According to HSE, v_{F} in CaBiO(CO3)F in Pcca, #54 (remark: The perfect crystal gains by a distortion that a defect or a carrier set off in another calculation, so it is probably unstable at 0 K, and these numbers are for the undistorted form) has an E(+1/0) - E_VBM of 4.04 eV and an E_CBM - E(+1/0) of 0.00 eV.

At the HSE level, Cu_{In} in CuIn3P2Te2 in P-4m2, #115 (Wyckoff 1d, x = 0, y = 0, z = 0.5) (remark: further charges may be stable) shows an E(0/-1) - E_VBM of 0.04 eV, an E_CBM - E(0/-1) of 0.76 eV, an E(-1/-2) - E_VBM of 0.17 eV and an E_CBM - E(-1/-2) of 0.63 eV.

According to r2SCAN with HSE06 band edges, H_{i} in rock salt ScN has an E(+1/0) - E_VBM of 0.92 eV and an E_CBM - E(+1/0) of 0.00 eV.

According to HSE, Zn_{Si} in sinoite (Si2ON2) has an E(0/-1) - E_VBM of 1.20 eV, an E_CBM - E(0/-1) of 5.39 eV, an E(-1/-2) - E_VBM of 1.92 eV and an E_CBM - E(-1/-2) of 4.67 eV.

At the r2SCAN+rVV10 with HSE06 band edges level, H_{i} in KNaTe in Pnma, #62 shows an E(+1/-1) - E_VBM of 1.62 eV and an E_CBM - E(+1/-1) of 1.28 eV.

At the DD-RSH-CAM level, Ta on W's site in Ag2W2O7 in P-1 (site 2i at 0.23 0.79 0.05) (remark: further charges may be stable) shows an E(+1/0) - E_VBM of 0.95 eV, an E_CBM - E(+1/0) of 3.03 eV, an E(0/-1) - E_VBM of 1.06 eV and an E_CBM - E(0/-1) of 2.92 eV.

According to PBE0, Ca on Hf's site next to Nb on Hf's site in monoclinic HfO2 in P21/c has an E(-1/-2) - E_VBM of 4.66 eV and an E(-2/-3) - E_VBM of 5.44 eV.

At the HSE level, Al_{Ti} in Pb2ZrTiO6 in P4mm, #99 shows an E(+1/-1) - E_VBM of 0.50 eV and an E_CBM - E(+1/-1) of 2.97 eV.

According to r2SCAN with HSE06 band edges, a Nd-for-Cu substitution in Cu2Al2SeS3 in C2 (remark: 4f levels left out) has an E(+2/+1) - E_VBM of 1.57 eV, an E_CBM - E(+2/+1) of 1.28 eV, an E(+1/0) - E_VBM of 1.95 eV, an E_CBM - E(+1/0) of 0.90 eV, an E(0/-1) - E_VBM of 2.77 eV and an E_CBM - E(0/-1) of 0.08 eV.

According to r2SCAN+rVV10 with HSE06 band edges, F_{Te} in Cd4Te3Se in Pmm2, #25 (1c lattice site at (0.5, 0, 0.26) in reduced coordinates) has an E(+1/-1) - E_VBM of 1.14 eV and an E_CBM - E(+1/-1) of 0.26 eV.

At the HSE level, La_{Ca} in CaBi2HfO6 in R3, #146 shows an E(+1/-1) - E_VBM of 3.13 eV and an E_CBM - E(+1/-1) of 1.16 eV.

According to r2SCAN+rVV10 with HSE06 band edges, interstitial Zn in ZnTe in F-43m has an E(+2/+1) - E_VBM of 0.94 eV, an E_CBM - E(+2/+1) of 1.38 eV, an E(+1/0) - E_VBM of 1.19 eV and an E_CBM - E(+1/0) of 1.13 eV.

According to HSE, O_{i}-O_{i} in alpha-Al2O3 in R-3c, #167 has an E(+2/+1) - E_VBM of 0.96 eV, an E_CBM - E(+2/+1) of 7.15 eV, an E(+1/0) - E_VBM of 1.37 eV, an E_CBM - E(+1/0) of 6.74 eV, an E(0/-2) - E_VBM of 4.06 eV and an E_CBM - E(0/-2) of 4.04 eV.

According to PBE0, Na on Ca's site next to interstitial H in CaF2 in Fm-3m has an E(+1/0) - E_VBM of 1.15 eV and an E(0/-2) - E_VBM of 7.14 eV.

According to HSE, S_{F} in Ba3HfF10 in Cmcm, #63 (Wyckoff position 8g (0.16, 0.6, 0.25)) (remark: further charges may be stable) has an E(0/-1) - E_VBM of 4.39 eV and an E_CBM - E(0/-1) of 4.56 eV.

According to HSE, C_{O} in BaTi5O11 in P2_1/c, #14 (4e Wyckoff site, (x, y, z) = (0.21, 0.57, 0.67)) (remark: further charges may be stable) has an E(+4/0) - E_VBM of 3.45 eV, an E_CBM - E(+4/0) of 0.91 eV, an E(0/-2) - E_VBM of 3.45 eV and an E_CBM - E(0/-2) of 0.91 eV.

At the DD-RSH-CAM level, Li_{Ca} in Ca2HfO4 in Pbam, #55 shows an E(+1/0) - E_VBM of 1.67 eV, an E_CBM - E(+1/0) of 5.32 eV, an E(0/-1) - E_VBM of 1.93 eV and an E_CBM - E(0/-1) of 5.07 eV.

At the PBE0 level, F on O's site next to Ti on Hf's site in HfSiO4 in I41/amd shows an E(+1/0) - E_VBM of 3.63 eV, an E(0/-1) - E_VBM of 6.22 eV and an E(-1/-3) - E_VBM of 7.03 eV.

At the DD-RSH-CAM level, C_{O} in Lu2O2(O2) in C2/m, #12 (Wyckoff site 4i, x = 0.4, y = 0, z = 0.55) shows an E(+2/+1) - E_VBM of 2.43 eV, an E_CBM - E(+2/+1) of 5.10 eV, an E(+1/-1) - E_VBM of 2.45 eV, an E_CBM - E(+1/-1) of 5.09 eV, an E(-1/-2) - E_VBM of 4.36 eV and an E_CBM - E(-1/-2) of 3.17 eV.

At the r2SCAN with HSE06 band edges level, Cl on S's site in Ca3SeS2 in P-3m1 shows an E(+1/0) - E_VBM of 3.06 eV and an E_CBM - E(+1/0) of 0.05 eV.

According to HSE, v_{Mg}-v_{Mg} in rock salt MgO (remark: v_Mg–v_Mg(-4) may not be converged) has an E(-3/-4) - E_VBM of 2.45 eV and an E_CBM - E(-3/-4) of 4.10 eV.

At the HSE level, Ca vacancy in CaZn(CO3)2 in R-3 shows an E(0/-1) - E_VBM of 1.01 eV, an E_CBM - E(0/-1) of 5.17 eV, an E(-1/-2) - E_VBM of 1.11 eV and an E_CBM - E(-1/-2) of 5.07 eV.

According to PBE0, N_{O}-v_{In} in InGaZnO4 in P2/m, #10 (ordered mixed crystal) has an E(+1/0) - E_VBM of 2.69 eV and an E(0/-3) - E_VBM of 2.91 eV.

According to r2SCAN with HSE06 band edges, N_{O} in NbO2 in P2_1/c, #14 (4e Wyckoff site, (x, y, z) = (0.12, 0.73, 0.4)) (remark: further charges may be stable) has an E(+1/-1) - E_VBM of 0.69 eV and an E_CBM - E(+1/-1) of 0.49 eV.

At the r2SCAN with HSE06 band edges level, Cl_{S} in CaB4S7 in Pmn2_1, #31 (on the 4b lattice site at 0.12, 0.33, 0.47) shows an E(+1/0) - E_VBM of 2.69 eV, an E_CBM - E(+1/0) of 1.09 eV, an E(0/-1) - E_VBM of 3.00 eV and an E_CBM - E(0/-1) of 0.78 eV.

According to r2SCAN with HSE06 band edges, Zr on Sc's site in Y2ScInS6 in R3 has an E(+1/0) - E_VBM of 2.51 eV and an E_CBM - E(+1/0) of 0.14 eV.

According to r²SCAN, Li on Ga's site next to Ti on Ga's site in beta-Ga2O3 in C2/m has an E(+2/+1) - E_VBM of -0.30 eV, an E(+1/0) - E_VBM of 0.26 eV and an E(0/-1) - E_VBM of 0.44 eV.

According to r2SCAN with HSE06 band edges, Sb on Te's site in PbTeO3 in P41 has an E(+3/+1) - E_VBM of 0.54 eV, an E_CBM - E(+3/+1) of 3.29 eV, an E(+1/-1) - E_VBM of 1.50 eV and an E_CBM - E(+1/-1) of 2.32 eV.

At the HSE level, S_{O} in β-Li3PO4 in Pmn2_1, #31 (on the 4b lattice site at 0.21, 0.69, 0.4) shows an E(+1/0) - E_VBM of 1.24 eV, an E_CBM - E(+1/0) of 6.77 eV, an E(0/-2) - E_VBM of 7.67 eV and an E_CBM - E(0/-2) of 0.34 eV.

At the DD-RSH-CAM level, v_{O} in Ba3Sc(CO3)F7 in Cmcm, #63 (Wyckoff position 8g (0.1, 0.59, 0.25)) (remark: further charges may be stable) shows an E(+2/+1) - E_VBM of 4.63 eV, an E_CBM - E(+2/+1) of 5.82 eV, an E(+1/0) - E_VBM of 5.20 eV, an E_CBM - E(+1/0) of 5.25 eV, an E(0/-1) - E_VBM of 8.73 eV and an E_CBM - E(0/-1) of 1.71 eV.

At the r2SCAN+rVV10 with HSE06 band edges level, Be_{Al} in Mg2Al2Se5 in P-3m1, #164 (remark: further charges may be stable) shows an E(0/-1) - E_VBM of 0.57 eV and an E_CBM - E(0/-1) of 1.56 eV.

At the HSE level, Zn_{Te} in ZnBeTe2 in Pmn2_1, #31 (site 2a: 0 0.1 0.38) shows an E(-1/-2) - E_VBM of 2.01 eV and an E_CBM - E(-1/-2) of 0.56 eV.